{"formula": "CaZn3Ga", "sg": "I4mm", "xc": "r²SCAN", "volumetric mass density [g/cm³]": 5.446, "mean distance to the closest neighbouring atom [angstrom]": 2.642, "a-axis length [angstrom]": 4.184, "cell parameter along the c axis [angstrom]": 10.66, "Ca-site bond length averaged over the 16 nearest neighbours [angstrom]": 3.297}
{"formula": "Al1 Cu4 Sc1 Ti1 Zn1", "sg": "P4/mmm", "xc": "GGA-PBEsol", "V/N [Å3/atom]": 13.6}
{"formula": "Ag1 Ir1 Sc2", "sg": "P4/mmm", "xc": "HSE", "calculated band gap [eV]": 0.00}
{"formula": "monoclinic Ga2O3", "xc": "HSE", "calculated Eg^dir [eV]": 4.180, "experiment": "smallest direct gap = 4.9 eV (β, ARPES)"}
{"formula": "AgInZrSe3", "sg": "P21/m", "xc": "PET-MAD-S 1.6 (machine-learned potential)", "formation enthalpy [eV per atom]": -0.91}
{"formula": "Al3 Cu1 Ti2", "sg": "R-3m", "xc": "HSE", "V/N [Å3/atom]": 15.2}
{"formula": "In2 Mg1 Se4", "sg": "I422", "xc": "GW (G0W0@r2SCAN)", "calculated band gap [eV]": 0.77}
{"formula": "Rb2NaTa3O9", "sg": "P-3m1", "case": "on the lattice of K2NaTa3O9", "xc": "DD-r2SCANH", "calculated Eg^dir [eV]": 4.440}
{"formula": "zinc-blende InP", "sg": "F-43m", "case": "-1.5% biaxial strain in the (110) plane", "xc": "r²SCAN", "strain energy [meV per atom]": 5.008, "direction-averaged in-plane stress σip (positive for tension) [GPa]": -2.070}
{"formula": "Mo3 Ta1 W2", "sg": "P4/mmm", "xc": "GGA-PBEsol", "density of states within about 0.2 eV of the Fermi energy [states/eV per atom]": 0.483, "G_Hill [GPa]": 133.7, "VRH-averaged elastic modulus E [GPa]": 346.6, "C11 [GPa]": 509.3, "C12 [GPa]": 178.0, "C13 [GPa]": 169.7}
{"formula": "SrO2", "sg": "Immm", "case": "at 5 GPa", "xc": "HSE", "a-axis length [angstrom]": 4.158, "b-axis length [angstrom]": 4.327, "cell parameter along the c axis [angstrom]": 4.834, "volumetric mass density [g/cm³]": 4.567, "mean distance to the closest neighbouring atom [angstrom]": 1.822, "shortest bond length from Sr to its first coordination sphere [angstrom]": 2.522, "experiment": "SrO2 (tetragonal, I4/mmm) at ambient pressure: density = 4.78 g/cm³ (298 K)"}
{"formula": "Cu2 Hf1 Rb2 S4", "sg": "C222", "xc": "HLE17", "me* [mₑ]": 1.74}
{"formula": "As2 Ba1 Ti1", "sg": "P63/mmc", "xc": "r²SCAN", "formation enthalpy [eV per atom]": -1.10}
{"formula": "Ca1 Na1 P1", "sg": "P4/nmm", "xc": "rSCAN", "me* [mₑ]": 0.27}
{"formula": "Co2 La1 N2 Sr1", "sg": "P-4m2", "case": "at the lattice parameters of SrLaRh2N2", "xc": "DFT-LDA", "density of states within about 0.2 eV of the Fermi energy [states/eV per atom]": 0.736, "spin polarization near the Fermi level [%]": -12.68, "largest local magnetic moment (spin contribution) [μ_B]": 0.143}
{"formula": "S5 Sn1 Sr4", "sg": "I4/mmm", "xc": "WC", "calculated band gap [eV]": 0.70}